Calculated properties

CdZnSe2 in P3m1 | GGA-PBE | reciprocal of the direction-averaged inverse hole effective mass 0.203 mₑ | Hill-averaged shear modulus GH 19.00 GPa | polycrystalline Young's modulus (Hill) 50.37 GPa | C11 72.20 GPa | C12 36.62 GPa
HfZr2TiO8 in P-42m, +1.5% biaxial strain in the (001) plane | SCAN (remark: doubtful) | reciprocal of the direction-averaged inverse hole effective mass 1.701 mₑ
HfTiSi2O8 in Pmmm, -4.5% biaxial strain in the (010) plane, other dimensions held | GLLB-SC | reciprocal of the direction-averaged inverse hole effective mass 2.405 mₑ
rock-salt AgCl in Fm-3m | revPBE+D3(BJ) | reciprocal of the direction-averaged inverse hole effective mass 0.687 mₑ
caesium magnesium bromide in P63/mmc | PBE+D3(BJ) | reciprocal of the direction-averaged inverse hole effective mass 1.330 mₑ
CdBiO2Cl in P21/m, +1% uniaxial strain along [001], other dimensions held | PBE+D3(BJ) (remark: doubtful) | reciprocal of the direction-averaged inverse hole effective mass 2.268 mₑ
InGa5N6 in P3m1, +1.5% biaxial strain in the (0001) plane | r²SCAN | reciprocal of the direction-averaged inverse hole effective mass 0.586 mₑ | strain energy per atom 6.241 meV/atom | half-trace of the in-plane stress tensor (compression negative) 5.606 GPa
Mo2SSe2Te in P3m1, -0.75% biaxial strain in the (0001) plane | LDA | reciprocal of the direction-averaged inverse hole effective mass 1.092 mₑ
metatelluric acid in P212121, -0.75% biaxial strain in the (001) plane | rev-vdW-DF2 (remark: doubtful) | reciprocal of the direction-averaged inverse hole effective mass 5.214 mₑ
Zr2Si3C5 in R3m | GGA-PBEsol | reciprocal of the direction-averaged inverse hole effective mass 1.575 mₑ
GeTi2SnO6 in P4/mmm | GGA-PBEsol | reciprocal of the direction-averaged inverse hole effective mass 0.363 mₑ | Hill-averaged shear modulus GH 86.88 GPa | polycrystalline Young's modulus (Hill) 226.8 GPa | C11 326.1 GPa | C12 131.4 GPa
Mo4S7Se in P3m1, at 2 GPa | PBE+D3(BJ) | reciprocal of the direction-averaged inverse hole effective mass 0.822 mₑ